a-HfO2 on a-InGaZn4O7, Zn atom (bonded to 4 O at 1.94 to 2.05 Å; 5.9 Å into the amorphous InGaZn4O7 from the interface) in a stack by HSE06 hybrid DFT (remark: one small model of the interface) => Zn IAO charge (ground state) 1.46 e
a-HfO2 on a-InGa3Zn2O8, Zn atom (bonded to 4 O at 1.89 to 2.12 Å; 6.2 Å into the amorphous InGa3Zn2O8 from the interface) in a stack by HSE06 hybrid DFT (remark: one small model of the interface) => Zn IAO charge (ground state) 1.54 e
amorphous HfO2 on amorphous In3GaZn2O8, Zn atom (bonded to 3 O at 1.90 to 1.98 Å and 1 F at 1.99 Å; bonded to the added F; 1.4 Å into the amorphous In3GaZn2O8 from the interface) at an O vacancy with added F (charge +1; 0.6 Å into the amorphous In3GaZn2O8 from the interface) in a stack by HSE06 hybrid DFT (remark: one small model of the interface; includes a wider rearrangement of the stack) => Zn IAO charge (ground state) 1.53 e
a-Al2O3 on a-In3GaZn2O8, Zn atom (bonded to 2 O at 1.92 to 2.04 Å and 1 In at 2.60 Å; 1.5 Å from the defect's centre; 2.5 Å into the amorphous In3GaZn2O8 from the interface) at an O vacancy (charge 0; 2.8 Å into the amorphous In3GaZn2O8 from the interface) in a stack by HSE06 hybrid DFT (remark: one small model of the interface; includes a wider rearrangement of the stack) => Zn IAO charge (ground state) 1.21 e